Computed values

When hexagonal ZnO (P6_3mc, No. 186) (wurtzite structure, in tension along [2-1-10], other stresses relaxed) is calculated with r2SCAN, the true stress at 15% tensile strain is 14.9 GPa, the true stress at 17.5% tensile strain is 15.9 GPa, the true stress at 18.8% tensile strain is 15.7 GPa and the true stress at 20% tensile strain is 14.7 GPa.
When a periodically ordered alloy containing 1 B_Al per 6 Al lattice sites in AlN (P6_3mc, No. 186) (wurtzite structure, neutral Al5BN6 cell of symmetry P31m, in tension along [0001], other stresses relaxed) is calculated with r2SCAN, the true stress at 8.8% tensile strain is 28.1 GPa.
We ran RPBE on Ir (Fm-3m) (in uniaxial strain normal to (110), lateral lattice held) and found that its true stress at 1.2% tensile strain is 7.14 GPa, its true stress at 3% tensile strain is 16.2 GPa, its true stress at 6% tensile strain is 27.5 GPa and its true stress at 9% tensile strain is 34.8 GPa.
We ran r2SCAN on TaN (P-6m2) (WC-type structure, in uniaxial strain normal to (0001), lateral lattice held) and found that its true stress at 1.2% tensile strain is 9.97 GPa, its true stress at 3% tensile strain is 23.7 GPa, its true stress at 6% tensile strain is 43.5 GPa, its true stress at 9% tensile strain is 60.2 GPa and its true stress at 12% tensile strain is 74.2 GPa.
When Mo (Im-3m) (in tension along [221], other stresses relaxed) is calculated with RPBE (remark: past the first instability in r2SCAN), the true stress at 22.5% tensile strain is 30.5 GPa, the true stress at 25% tensile strain is 30.6 GPa and the true stress at 27.5% tensile strain is 29.6 GPa.
When cubic CaF2 (Fm-3m, No. 225) (fluorite-type structure, in tension along [110], other stresses relaxed) is calculated with RPBE, the true stress at 1% tensile strain is 0.69 GPa, the true stress at 2.5% tensile strain is 1.65 GPa, the true stress at 5% tensile strain is 3.07 GPa, the true stress at 7.5% tensile strain is 4.25 GPa and the true stress at 10% tensile strain is 5.24 GPa.
We ran RPBE on cubic CoSi2 (Fm-3m, No. 225) (fluorite-type structure, under a constant hydrostatic pressure of 4 GPa, in tension along [111], other stresses relaxed, stress and strain counted from the hydrostatic state) and found that its true stress at 10% tensile strain is 11.2 GPa, its true stress at 12.5% tensile strain is 15.5 GPa, its true stress at 15% tensile strain is 19.8 GPa, its true stress at 17.5% tensile strain is 23.7 GPa, its true stress at 20% tensile strain is 26.9 GPa and its true stress at 22.5% tensile strain is 29.4 GPa.
When cubic C (Fd-3m, No. 227) (in tension along [111], other stresses relaxed) is calculated with PBEsol, the true stress at 13.2% tensile strain is 88.5 GPa, the true stress at 13.8% tensile strain is 88.6 GPa, the true stress at 14.4% tensile strain is 87.8 GPa and the true stress at 15% tensile strain is 84.0 GPa.